Calculated properties

With PET-OMAD-S+D3(BJ) (machine-learned potential), we obtain for a free-standing 2D crystal of rhombohedral SnS2 (tin disulfide) [R-3m] (1 layer) a cleavage energy of 0.49 J/m^2.
With TPSS, we obtain for a neutral Ga vacancy in In2GaN3 [P31m] (36-atom cell) a total spin moment per cell of 3 μB and a maximum site-projected spin moment of 0.494 μB.
With r²SCAN+rVV10, we obtain for TiNbCoSi2 [C2/m] a formation energy from the elements of -0.76 eV per atom.
Calculations on an Al atom occupying a B lattice site in cubic Mn2Co21B6 [Fm-3m] (1 in 6) with r²SCAN yield an electronic density of states near the Fermi level (within about 0.4 eV) of 0.890 states/eV per atom, a near-EF spin polarization of -54.18 %, a total spin moment per cell of 37.4 μB and a maximum site-projected spin moment of 3.560 μB.
Calculations on tetragonal Co3Ni2Si10 [I4/mmm] with r²SCAN yield a formation energy from the elements of -0.43 eV per atom.
Calculations on neutral Ta on the In site in cubic Ta3In [Pm-3n] (32-atom cell) with SOGGA11 yield an electronic density of states near the Fermi level (within about 0.4 eV) of 1.092 states/eV per atom.
Calculations on a Sn atom occupying a Si lattice site in trigonal Ti8Si2C3N3 [P-3m1] (25% Sn) with rev-vdW-DF2 yield an electronic density of states near the Fermi level (within about 0.4 eV) of 0.346 states/eV per atom.
Calculations on In6Ga4As5P3Sb2 [Cm] with HSE yield a computed Eg of 0.00 eV.
Calculations on a Cd atom occupying an Au lattice site in orthorhombic K2AuSb [Cmcm] (1 in 8) with r²SCAN (remark: doubtful) yield a substitutional energy of 1.06 eV.
Calculations on a sheet of SnSbTe3 [P21/m] (1 layer) with r²SCAN+SOC yield an electronic density of states near the Fermi level (within about 0.2 eV) of 0.447 states/eV per atom.
With GGA-PBEsol, we obtain for the (110) surface of CuPtSb [F-43m] (8.6 Å film) a computed Eg of 0.00 eV.
With r²SCAN+rVV10, we obtain for rhombohedral Pb3CdS2Se2 [R-3m] a formation energy from the elements of -0.69 eV per atom.
With GGA-PBEsol, we obtain for a (110)-oriented surface of tetragonal WCo3Al2 [P4/mmm] (3.9 Å film) an E_vac − EF of 4.72 eV.
With vdW-DF-C09, we obtain for a Pt atom occupying a Ni lattice site (site 1 of 2) in monoclinic Mg2Ni3O8 [C2/m] (1 in 6) a computed largest spacing between adjacent energy levels near the Fermi level of 0.705 eV and a computed occupied-unoccupied gap of 0.705 eV.
Calculations on a Ge atom occupying an Al lattice site (site 3 of 5) in tetragonal ZnGa3Al12 [P4/mmm] (1 in 24) with PET-MAD-S 1.6 (machine-learned potential) yield a substitutional energy of 0.57 eV.
With r²SCAN+rVV10, we obtain for a Sb atom occupying a P lattice site (next to 2 Co, 1 Fe and 1 P) in monoclinic FeCoP4 [P2/m] (1 in 16) (remark: doubtful: it includes the strain energy of another functional's geometry) a substitutional energy of 1.34 eV.
Calculations on a Ni atom occupying a Co lattice site (site 3 of 3) in trigonal Fe2Co3Pd [P3m1] (8.33% Ni) with GGA-PBEsol (remark: doubtful) yield an electronic density of states near the Fermi level (within about 0.4 eV) of 1.228 states/eV per atom and a near-EF spin polarization of -39.25 %.
Calculations on a (100)-oriented surface of tetragonal SrPdP [I4_1md] (8.4 Å film) with MS1 yield an E_vac − EF of 3.08 eV.
Calculations on the (110) surface of V3Ru2 [P4/mmm] (4.2 Å film) with HSE yield an E_vac − EF of 4.69 eV.
With optB88-vdW, we obtain for a Sn atom occupying an Al lattice site in tetragonal AlB2N2P [I-4m2] (20% Sn) a computed largest spacing between adjacent energy levels near the Fermi level of 0.972 eV and a computed occupied-unoccupied gap of 0.000 eV.
Calculations on Y substituting for Zr in 1T-ZrTe2 [P-3m1] (1 in 9) with OFR2 (remark: doubtful: it includes the strain energy of another functional's geometry) yield a substitutional energy of -0.62 eV.
Calculations on infinite-layer LaNiO2 with BEEF-vdW yield an electronic density of states near the Fermi level (within about 0.4 eV) of 0.283 states/eV per atom, a near-EF spin polarization of -19.58 % and a maximum site-projected spin moment of 0.545 μB.
Calculations on orthorhombic Mg3Zn3Ga2 [Cmcm] with r²SCAN yield an electronic density of states near the Fermi level (within about 0.4 eV) of 0.277 states/eV per atom.
Calculations on the (10-10) surface of MgLaIr2Ge2 [P-3m1] (3.7 Å film) with r²SCAN yield an E_surf of 1.41 J/m^2.